Calculated properties

harmonic transition-state theory on optB88-vdW//rev-vdW-DF2 predicts that the reaction Si2H6* → 2 SiH3* on Ni/Si-terminated NiSi(111) precovered with 1.9 dmap per nm² (1.54 nm² cell, dmap: 1-dimethylamino-2-propoxide) (remark: the same calculation in rev-vdW-DF2 missed its lab check on clean surfaces' barriers; the layer has a lower arrangement that the search missed) has a log10 k_b (s⁻¹ per site, unit coverages) at 300 °C of -5.8 and a log10 γ (reaction probability per gas-phase collision with the surface, no blocking by the layer, 300 °C) of -6.2.